First-principles data

Al3BAs4 (space group P-43m) by LDA => lowest optical-branch frequency at the BZ center (negative for an imaginary mode) 102.0 1/cm